Computed values

- HfO₂ [Pa-3]: r2SCAN meta-GGA calculated density 10.18 g/cm³, E_hull (compound itself excluded from the hull) 151 meV per atom, cohesive energy per atom 7.67 eV/atom [experiment: HfO2 (monoclinic, P21/c): cohesive energy = 7.6959 eV per atom (0 K); HfO2 (phase not stated): density = 10.108 g/cm³ (X-ray diffraction)]
- RbPd₂P₂ [P4/mmm]: r2SCAN meta-GGA mean atomic volume 22.8 Å³ per atom
- ScSbTe3 [C2/c]: r2SCAN+rVV10 K0 25 GPa
- In₄S₃ [Pnma], temperature: 900, bands: hse06, carriers: holes, doping: 19: strained cells' stresses (r2SCAN) longitudinal modulus used as AMSET input 38 GPa